harmonic transition-state theory on RPBE//rev-vdW-DF2 run on the reaction CH2CHC(O)CHC* + O* → CHCHC(O)CHC* + OH* on Ru(0001) finished: log10 k_fwd (s⁻¹ per site, unit coverages) at 200 °C = -4.1, log10 k_fwd (s⁻¹ per site, unit coverages) at 300 °C = -1.1, log10 k_fwd (s⁻¹ per site, unit coverages) at 400 °C = 1.0, base-10 logarithm of the per-site reverse rate constant in s⁻¹ at 300 °C and unit coverages = 2.9
harmonic transition-state theory on optB88-vdW//rev-vdW-DF2 run on *MoO₂F₂ + *Al → *MoO₂F + *AlF on Mo(110) (remark: the same calculation in rev-vdW-DF2 missed its lab check on barriers) finished: log10 k_fwd (s⁻¹ per site, unit coverages) at 200 °C = 11.2, log10 k_fwd (s⁻¹ per site, unit coverages) at 300 °C = 11.4, log10 k_fwd (s⁻¹ per site, unit coverages) at 400 °C = 11.6, base-10 logarithm of the per-site reverse rate constant in s⁻¹ at 300 °C and unit coverages = 1.9
harmonic transition-state theory on rev-vdW-DF2 run on decomposition of surface-bound Rh(cyclo-CCHCHCHCH)(C₂H₄)₂ to adsorbed Rh(C₂H₄)₂ and adsorbed cyclo-CCHCHCHCH on rhodium (111) (remark: this method missed its lab check on barriers; the saddle has no imaginary mode on a rigid slab) finished: log10 of the forward rate coefficient in s⁻¹ at 200 °C = 7.2, log10 of the forward rate coefficient in s⁻¹ at 300 °C = 8.2, log10 of the forward rate coefficient in s⁻¹ at 400 °C = 8.9, base-10 logarithm of the per-site reverse rate constant in s⁻¹ at 300 °C and unit coverages = 11.8